Formula & Space group & Case & Theory & Remark & Result \\
\hline
amorphous HfO$_2$ with 6.7 OH/nm² & - & band of the symmetric Hf-O stretch of O bonded to two Hf (one mode per cell) at the reacting site after the step O-H* + O-HfCl3* → (O)2HfCl2* + HCl (earlier: HfCl4 binds at O-H and loses Cl as HCl), cell area 1.2 nm² & GGA-PBEsol & not checked against measurements; one small patch, and a learned potential made the glass; the product may have lower forms & infrared intensity I$_⊥$ (per cell, field perpendicular to the surface plane) 0.6 km/mol \\
amorphous In-Ga-Zn oxide (In:Ga:Zn = 3:1:1) & - & O atom (bonded to 2 In and 2 Zn; 3.86 Å from the defect) at interstitial H (charge -1; as H on metal; nearest metals Zn at 1.9 Å, In at 1.9 Å, In at 2.1 Å, In at 3.1 Å and In at 3.2 Å) & HSE06 on r²SCAN geometries & such values missed their lab check; a learned potential made the glass; usually not the lowest form at this charge; includes a lasting rearrangement of the glass & ¹⁷O quadrupolar coupling constant C_Q 1.53 MHz \\
W adatom on pseudomorphic 2 ML Pt/Ir(111) & - & - & transition-state theory on RPBE with r²SCAN+rVV10's prefactor & not checked against measurements; the added element's arrangement is assumed & rate constant k$_{hop}$(25 °C) per path, easiest direction 5.4e+09 s⁻¹; rate constant k$_{hop}$(100 °C) per path, easiest direction 2.1e+10 s⁻¹; rate constant k$_{hop}$(250 °C) per path, easiest direction 9.6e+10 s⁻¹ \\
reaction Si3H8* → SiH3SiH2* + SiH3* on Si-terminated MnP-type RhSi(011) (axes b < a < c) precovered with 4.4 PF3 per nm² & - & surface cell area 1.58 nm² & harmonic transition-state theory on rev-vdW-DF2 & this method missed its lab check on clean surfaces' barriers; it may split as it lands; only an estimate, as no saddle converged & log10 of the rate constant of the forward reaction in s⁻¹ at 200 °C 5.0; log10 of the rate constant of the forward reaction in s⁻¹ at 300 °C 6.1; log10 of the rate constant of the forward reaction in s⁻¹ at 400 °C 6.9 \\
monoclinic ZrO$_2$ & P2$_1$/c & carbon at the oxygen position (C$_{O}$), O site, CN = 4 (Zr), d$_{avg}$ = 2.21 Å, M = 1 μB (q = +1), 0 μB (q = 0), metastable at q = +1 & HSE & one charge is never the lowest (negative U) & ΔQ (+1/0) 2.77 amu^½ Å; maximum ionic displacement between the +1 and 0 charge states 0.34 Å \\
4H-SiC & P63mc & interstitial Au, 4H polytype, charge 0, spin 1/2, about C1 symmetry, nucleus: Au with 3 C at 1.98 to 2.41 Å and 4 Si at 2.15 to 2.58 Å, part of the defect, 2.15 Å from the atom with the most spin & DD-PBE0 on HSE06 geometries & transition-metal guests' couplings missed their lab check; this charge is never the stable one & isotropic HFCC of gold-197 0.43 MHz; ¹⁹⁷Au anisotropic hyperfine coupling b (A$_∥$ = a + 2b) 1.68 MHz \\
GaN & - & complex of beryllium at the gallium position and zinc at the gallium position (Be$_{Ga}$–Zn$_{Ga}$), spin-polarized, total moment 1 μB at charge state +1 and 0 μB at charge state 0 & HISS + one-dimensional multiphonon theory with HSE06 coupling & one charge is never the lowest (negative U); other routes probably dominate; such values missed their lab check badly, and real capture can be far faster & direct nonradiative multiphonon electron capture cross section at T = 300 K, initial charge state +1 2.2e-21 cm² \\
α-cristobalite SiO2(101) with 4.9 single silanols per nm² & - & band of the O-H stretch of weakly hydrogen-bonded OH bonded to Si (one mode per cell) at the reacting site after the step Ga-O-H* + HfCl4 → Ga-O-HfCl3* + HCl (earlier: GaMe3 binds at O-H and loses Me as CH4, then H2O replaces the grafted group's Me with OH, releasing CH4 (twice)), 1.6 nm² cell & rev-vdW-DF2 & such values missed their lab check in r2SCAN+rVV10; the product may have lower forms & ν̃_harm 3597 1/cm \\
GaP & - & gallium antisite on the phosphorus site (Ga$_{P}$), charge 0, spin 1, about C3v symmetry, nucleus: Ga with 4 Ga at 2.35 to 2.50 Å, part of the defect and with the most spin & PBEsol on HSE06 geometries & the ground state is unsure & spin density integrated over the atom's Voronoi cell 0.457 electrons \\
BAs:Sn (F-43m, [Sn] = 1.1×10²¹ cm⁻³, 3.12% of the B sublattice) & - & periodically repeated neutral dopants, lattice constants fixed at the undoped r2SCAN values, no SOC & LAK on r²SCAN geometries & the same calculation in HSE06 missed its lab check & m*$_e$,opt of the undoped host in the RBA at matched carrier density 0.376 m0; rigid-band unscreened plasma energy of the pristine host at equal electron density 2.04 eV \\
amorphous InGaZnO$_4$ quenched at 270 K/ps & - & O atom (of those within 4 Å) whose 1s level changes most at an O vacancy (charge 0) & r²SCAN with a full core hole & such values missed their lab check; a learned potential made the glass; some sites may ionize in a larger cell; some sites aren't minima in HSE06; some sites include a lasting rearrangement of the glass & site-averaged O K-edge onset shift ΔE$_{onset}$ (32 sites, relative to the same atom in the defect-free cell) -0.32 eV; shift in the O K-edge onset energy relative to the same atom in the defect-free structure, lowest value among 32 sites -0.98 eV; chemical shift of the O K absorption edge onset relative to the same atom with no defect (top of the range over 32 sites) 0.20 eV; spread (1 s.d.) of the X-ray absorption onset shift at the oxygen K edge among 32 sites 0.31 eV; shift in the O K-edge absorption threshold from that of the same atom with no defect, average of the 3 sites with bonds to 2 gallium and 1 zinc atoms -0.16 eV; edge-onset shift of the O K-edge X-ray absorption, same atom with versus without the defect, mean over 3 sites bonded to 2 In, 1 Ga and 1 Zn -0.51 eV \\
hydroxylated wurtzite ZnO(0001) (5.6 bridging OH/nm²) & - & surface Zn atom (bonded to 3 O, and to N of the adsorbate; 1.3 Å below the adsorbate-free surface's top heavy atom; one of 3 alike) beside the adsorbed product of the step OH* + N2H4 → NHNH2* + H2O, adsorbed at a surface density of 0.92 × 10¹⁴ per cm² & PBEsol ΔSCF on r²SCAN+rVV10 geometries & the slab has an unscreened polarization field; the slab's own field lowers the top's lines by roughly 0.2 eV against the substrate's; its calibration, in a metal, may not carry over; the product may have lower forms & Zn 2p3/2 core-level binding energy (CLBE, from the surface's pre-adsorption vacuum level, aligned to one measured peak) 1024.24 eV \\